Q: What does PBE0-D3(BJ)/SMD//B3LYP-D4 give for the cleavage of the Ge–Si bond by aqueous F⁻ in the Ge(SiH₃)F₂-SiH₃ cluster model of SiGe (3 further explicit waters, etchant at 1 mol/L, associative path) (remark: this method missed its lab check)?
A: The INT3 free energy at 25 °C referenced to infinitely separated reactants (after bond scission, with a new group on the reaction center) is 129.5 kJ/mol and the G_rel of the product complex (25 °C, reference: infinitely separated reactants) is -8.6 kJ/mol.

Q: What does HSE06-D3(BJ)//r2SCAN+rVV10 give for the reaction benzotriazole → C6H4N3* + H* (by N-H scission, opening one of the surface's Si-O bonds) on methylated amorphous SiO2 (a model of SiOCH), with 2.8 Si-CH3 and 1.4 OH per nm² (1.45 nm² cell) (remark: r2SCAN+rVV10 missed its lab check on barriers; one patch of a glass that a learned potential made; the slab may have a lower form)?
A: The activation energy Ea referenced to the adsorbed state is 1.96 eV and the TS energy relative to separated reactants is 0.93 eV.

Task: estimate the dielectric-dependent range-separated hybrid r2SCAN result for Ti adatom on freestanding monolayer 1T-ZrS₂ (remark: such values missed their lab check).
Answer: transition level ε(2+/+) measured from the VBM 1.41 eV, transition level ε(2+/+) measured down from the CBM 1.45 eV, vacuum-referenced (+2/+1) charge transition level -6.09 eV, transition level ε(+/0) measured from the VBM 2.02 eV, transition level ε(+/0) measured down from the CBM 0.84 eV and vacuum-referenced (+1/0) charge transition level -5.49 eV

Q: What does DFT (r2SCAN) give for polar orthorhombic (Pca21) Hf0.5Zr0.5O2 with Sc on 6.25% of the cation sites and compensating vacancies on 1.56% of the O sites ((001) film at -2% biaxial strain, one quasi-random Hf15Zr15Sc2O63 cell, uniform polarization reversal with oxygen crossing the cation planes, through Pbcm) (remark: not checked against measurements)?
A: The polarisation switching barrier is 143.0 meV per formula unit, the energy of the polarization-reversed state with respect to the starting state, for a fixed dopant arrangement is 2.4 meV per formula unit and the half of the polarisation reversal 2P_s along the c-axis is 66.5 μC cm⁻².

Task: estimate the HSE06 at r2SCAN's lattice result for a C–Sn defect pair (Cᵢ–Sn(Si)) in c-Si (charge +1, Cs symmetry).
Answer: ⟨d(C–Si)⟩ (defect C, 3 neighbors, 64-site cell, 1 k-point) 1.806 Å

Q: What does LAK ΔSCF on r2SCAN geometries give for an O atom (neighbours Ga at 1.82 Å (which has 4 O), In at 2.02 Å (5 O), Zn at 2.05 Å (4 O); 2.55 Å from the defect) at interstitial H (charge -1; as H on metal; nearest metals Zn at 1.7 Å, In at 2.0 Å, Zn at 2.1 Å, Ga at 2.7 Å and Ga at 3.4 Å) in amorphous InGaZnO4 (cooled at 270 K/ps) (remark: not checked against measurements; a learned potential made the glass; usually not the lowest form at this charge; without the cell's charged background, about 0.2 eV higher per unit of positive charge)?
A: The oxygen 1s core-level binding energy minus its mean value in the film without defects is -0.08 eV.

Q: What does transition-state theory on r2SCAN+rVV10 with PBEsol's prefactor give for a single Ru adatom at a B-type step on Ru(0001) (remark: this method missed its lab check on barriers; the program warned about an electronic state; functionals disagree on its spin; the slab's magnetism may be an artefact)?
A: The rate constant k(25 °C) per path for hops along the step's lower edge is 12 s⁻¹, the rate constant k(100 °C) per path for hops along the step's lower edge is 2000 s⁻¹, the rate constant k(250 °C) per path for hops along the step's lower edge is 670000 s⁻¹ and the rate constant k(400 °C) per path for hops along the step's lower edge is 1.7e+07 s⁻¹.

Task: estimate the DFT (LDA) result for a B1-SrO/B1-BaO (110) superlattice (2 and 2 cation planes in turn, stress-free) (remark: not checked against measurements).
Answer: energy relative to 0.5 rock-salt SrO + 0.5 rock-salt BaO 41.6 meV per formula unit

Q: What does LAK with a full core hole on r2SCAN geometries give for an O atom (neighbours Ga at 1.90 Å (which has 4 O), Ga at 1.99 Å (4 O), In at 2.19 Å (5 O), In at 2.54 Å (5 O); 2.11 Å from the defect) at an O vacancy (charge +2; the missing O was bonded to 3 In; nearest metals In at 2.3 Å, In at 2.4 Å, In at 2.7 Å, Ga at 3.0 Å and Zn at 3.1 Å) in amorphous In-Ga-Zn oxide (In:Ga:Zn = 4:2:3) (remark: such values missed their lab check; a learned potential made the glass; includes a lasting rearrangement of the glass)?
A: The shift in the O K-edge absorption threshold with respect to the same atom without the defect is -0.80 eV and the defect-induced shift of the same atom's O K-edge absorption centroid is -0.09 eV.

Q: What does transition-state theory on r2SCAN+rVV10 give for HfCl4 adsorbed on a full inhibitor layer of (dimethylamino)trimethylsilane (bound by SiMe3(NMe2) → SiC3H9* + C2H6N*; 0.8 per nm²) on bare amorphous HfO₂ substrate (1.19 nm² cell) (remark: not checked against measurements; one patch of a glass that a learned potential made; with estimated vibrations)?
A: The Arrhenius activation energy of molecular desorption at 250 °C is 2.96 eV, the base-10 logarithm of the Arrhenius A factor for non-dissociative desorption in s⁻¹ at 250 °C is 17.1, the log10 of the rate coefficient for molecular desorption in s⁻¹ at 150 °C is -18.2, the log10 of the rate coefficient for molecular desorption in s⁻¹ at 250 °C is -11.4 and the log10 of the rate coefficient for molecular desorption in s⁻¹ at 350 °C is -6.9.

Task: estimate the DFT (r2SCAN) result for interstitial H at the Σ3 (111)[1-10] symmetric tilt grain boundary in CsCl-type IrAl (most stable site, one solute atom per 0.62 nm²).
Answer: nearest Ir neighbour distance from the H solute 1.77 Å, nearest Al neighbour distance from the H solute 2.25 Å, Bader partial charge of the H impurity atom -0.30 e and Voronoi cell volume of the H solute 10.2 Å^3

Task: estimate the harmonic transition-state theory on optB88-vdW//rev-vdW-DF2 result for the reaction RuH₂(PF₃)₄* + H* → RuH(PF₃)₄* + H₂* on Al-terminated RuAl(100) (remark: the same calculation in rev-vdW-DF2 missed its lab check on barriers).
Answer: 200 °C forward rate constant per site at unit coverages, log10(k/s⁻¹) 11.9, 300 °C forward rate constant per site at unit coverages, log10(k/s⁻¹) 12.0, 400 °C forward rate constant per site at unit coverages, log10(k/s⁻¹) 12.0 and log₁₀(k_−1/s⁻¹), reverse step, per site with θ = 1 for each reacting adsorbate, T = 300 °C 1.8